PBEsol predicts that a superlattice of alternating (001) layers of rock-salt MgO and BeO (5 and 1 cation planes in turn, stress-free, space group P21, pseudocubic axes a ≤ b) (remark: not checked against measurements; functionals give different space groups) has an average polar displacement of Mg along a of 0.000 Å, a mean polar off-centring of magnesium along the b axis of 0.051 Å, a site-averaged Mg polar displacement δc of 0.000 Å and a P_ionic from formal oxidation states of 17.8 μC cm⁻².
r²SCAN+rVV10 gives rock-salt MgO with 1 Be for Mg in 16 formula units ((001) film clamped to the lattice of VN, space group Cm, pseudocubic axes a ≤ b) (remark: not checked against measurements; includes local shifts around the defects) an average polar displacement of Mg along a of 0.012 Å, a mean polar off-centring of magnesium along the b axis of 0.012 Å, a site-averaged Mg polar displacement δc of 0.020 Å and a P_ionic from formal oxidation states of 10.1 μC cm⁻².
r²SCAN+rVV10 gives rock-salt MgO with 2 Be for Mg in 16 formula units (one quasi-random cell, (001) film clamped to the lattice of TiN, space group P1, pseudocubic axes a ≤ b) (remark: not checked against measurements; includes local shifts around the defects) an average polar displacement of Mg along a of 0.030 Å, a mean polar off-centring of magnesium along the b axis of 0.016 Å, a site-averaged Mg polar displacement δc of 0.023 Å and a P_ionic from formal oxidation states of 20.1 μC cm⁻².
PBEsol predicts that rock-salt MgO with 1 Be for Mg in 16 formula units ((001) film at +2% biaxial strain, space group Cm, pseudocubic axes a ≤ b) (remark: not checked against measurements; includes local shifts around the defects) has an average polar displacement of Mg along a of 0.023 Å, a mean polar off-centring of magnesium along the b axis of 0.023 Å, a site-averaged Mg polar displacement δc of 0.015 Å and a P_ionic from formal oxidation states of 12.3 μC cm⁻².